DFT results

PBEsol+DMFT run on Ti2TaGe2Si4 (C222) finished: largest lasting moment of a d shell in the paramagnet = 0.054 μB, largest instantaneous moment of a d shell = 1.629 μB, mass enhancement of the quasiparticles = 1.072
PBEsol+DMFT run on cubic Co4NiNb (F-43m) finished: largest lasting moment of a d shell in the paramagnet = 0.516 μB, largest instantaneous moment of a d shell = 1.756 μB, mass enhancement of the quasiparticles = 1.902
PBEsol+DMFT run on monoclinic VCsBr6 (C2/m) finished: largest lasting moment of a d shell in the paramagnet = 0.076 μB, largest instantaneous moment of a d shell = 1.648 μB
PBEsol+DMFT run on tetragonal CoTiSi (P4/nmm) finished: largest lasting moment of a d shell in the paramagnet = 0.165 μB, largest instantaneous moment of a d shell = 1.625 μB, mass enhancement of the quasiparticles = 1.256
PBEsol+DMFT run on tetragonal CuPdHfGe2 (I-4m2) finished: largest lasting moment of a d shell in the paramagnet = 0.000 μB, largest instantaneous moment of a d shell = 0.723 μB, mass enhancement of the quasiparticles = 1.004
PBEsol+DMFT run on cubic RhNaO2 (Fd-3m) finished: largest lasting moment of a d shell in the paramagnet = 0.023 μB, largest instantaneous moment of a d shell = 0.996 μB
PBEsol+DMFT run on rhombohedral ZnCuNiSr (R3m) finished: largest lasting moment of a d shell in the paramagnet = 0.053 μB, largest instantaneous moment of a d shell = 0.877 μB, mass enhancement of the quasiparticles = 1.133
PBEsol+DMFT run on monoclinic CoFe2VTa2 (C2/m) finished: largest lasting moment of a d shell in the paramagnet = 0.531 μB, largest instantaneous moment of a d shell = 1.880 μB, mass enhancement of the quasiparticles = 1.419
PBEsol+DMFT run on orthorhombic PdV4 (Fmmm) finished: largest lasting moment of a d shell in the paramagnet = 0.516 μB, largest instantaneous moment of a d shell = 2.025 μB, mass enhancement of the quasiparticles = 1.415
PBEsol+DMFT run on orthorhombic VSe2 (Pbca) finished: largest lasting moment of a d shell in the paramagnet = 1.279 μB, largest instantaneous moment of a d shell = 2.160 μB, mass enhancement of the quasiparticles = 2.713
PBEsol+DMFT run on cubic FeBaO3 finished: largest lasting moment of a d shell in the paramagnet = 3.810 μB, largest instantaneous moment of a d shell = 3.966 μB
PBEsol+DMFT run on monoclinic SnNbS4 (P2/m) finished: largest lasting moment of a d shell in the paramagnet = 0.226 μB, largest instantaneous moment of a d shell = 1.671 μB, mass enhancement of the quasiparticles = 1.142
PBEsol+DMFT run on trigonal Mn2LaSb2 (P-3m1) finished: largest lasting moment of a d shell in the paramagnet = 3.668 μB, largest instantaneous moment of a d shell = 3.783 μB
PBEsol+DMFT run on NbW3 (Fm-3m) finished: largest lasting moment of a d shell in the paramagnet = 0.067 μB, largest instantaneous moment of a d shell = 1.694 μB, mass enhancement of the quasiparticles = 1.015
PBEsol+DMFT run on orthorhombic AlMn3V2 (Cmmm), -0.8% uniaxial strain along [100] finished: largest lasting moment of a d shell in the paramagnet = 1.071 μB, largest instantaneous moment of a d shell = 2.263 μB, mass enhancement of the quasiparticles = 2.157
PBEsol+DMFT run on rhombohedral CrVZr2 (R-3m), on the lattice of Zr2VMo finished: largest lasting moment of a d shell in the paramagnet = 2.286 μB, largest instantaneous moment of a d shell = 2.896 μB
PBEsol+DMFT run on rhombohedral AuMo2C (R-3m) finished: largest lasting moment of a d shell in the paramagnet = 0.091 μB, largest instantaneous moment of a d shell = 1.760 μB, mass enhancement of the quasiparticles = 1.105
PBEsol+DMFT run on monoclinic NiPtO4 (C2/m) finished: largest lasting moment of a d shell in the paramagnet = 0.068 μB, largest instantaneous moment of a d shell = 1.218 μB
PBEsol+DMFT run on SrFeCoSi2 (I-4m2), +0.75% biaxial strain in the (001) plane finished: largest lasting moment of a d shell in the paramagnet = 0.300 μB, largest instantaneous moment of a d shell = 1.704 μB, mass enhancement of the quasiparticles = 1.325
PBEsol+DMFT run on tetragonal MoWY2 (P4mm) finished: largest lasting moment of a d shell in the paramagnet = 0.108 μB, largest instantaneous moment of a d shell = 1.746 μB, mass enhancement of the quasiparticles = 1.024
PBEsol+DMFT run on cubic VSi (P213), on the lattice of WSi finished: largest lasting moment of a d shell in the paramagnet = 0.203 μB, largest instantaneous moment of a d shell = 1.913 μB, mass enhancement of the quasiparticles = 1.297
PBEsol+DMFT run on cubic Ga2PtRu (Fm-3m) finished: largest lasting moment of a d shell in the paramagnet = 0.118 μB, largest instantaneous moment of a d shell = 1.432 μB, mass enhancement of the quasiparticles = 1.117
PBEsol+DMFT run on monoclinic TiZrTe4 (P2/m), -1% uniaxial strain along [001] finished: largest lasting moment of a d shell in the paramagnet = 0.113 μB, largest instantaneous moment of a d shell = 1.537 μB, mass enhancement of the quasiparticles = 1.095
PBEsol+DMFT run on tetragonal Ni2GeS4 (I-42m) finished: largest lasting moment of a d shell in the paramagnet = 0.247 μB, largest instantaneous moment of a d shell = 1.092 μB, mass enhancement of the quasiparticles = 1.440
PBEsol+DMFT run on rhombohedral Ti3O (R-3c) finished: largest lasting moment of a d shell in the paramagnet = 0.124 μB, largest instantaneous moment of a d shell = 1.623 μB, mass enhancement of the quasiparticles = 1.244
PBEsol+DMFT run on Co3RuPd4Si4 (I-42m) finished: largest lasting moment of a d shell in the paramagnet = 0.503 μB, largest instantaneous moment of a d shell = 1.458 μB, mass enhancement of the quasiparticles = 1.533
PBEsol+DMFT run on hexagonal AlNi2W (P63/mmc) finished: largest lasting moment of a d shell in the paramagnet = 0.062 μB, largest instantaneous moment of a d shell = 1.027 μB, mass enhancement of the quasiparticles = 1.167
PBEsol+DMFT run on tetragonal Fe2MnTi3 (P4/mmm), at 2 GPa finished: largest lasting moment of a d shell in the paramagnet = 0.478 μB, largest instantaneous moment of a d shell = 1.937 μB, mass enhancement of the quasiparticles = 1.425
PBEsol+DMFT run on orthorhombic Ti2ZrHfN4 (Cmmm) finished: largest lasting moment of a d shell in the paramagnet = 0.173 μB, largest instantaneous moment of a d shell = 1.456 μB, mass enhancement of the quasiparticles = 1.203
PBEsol+DMFT run on orthorhombic TiGeSi (Imm2) finished: largest lasting moment of a d shell in the paramagnet = 0.121 μB, largest instantaneous moment of a d shell = 1.637 μB, mass enhancement of the quasiparticles = 1.109
PBEsol+DMFT run on orthorhombic Ru2WNbTa2 (Cmmm) finished: largest lasting moment of a d shell in the paramagnet = 0.118 μB, largest instantaneous moment of a d shell = 1.711 μB, mass enhancement of the quasiparticles = 1.107
PBEsol+DMFT run on cubic NiCu3Ru4P4 (P-43m), on the lattice of Ru4NiPd3P4 finished: largest lasting moment of a d shell in the paramagnet = 0.068 μB, largest instantaneous moment of a d shell = 1.480 μB, mass enhancement of the quasiparticles = 1.138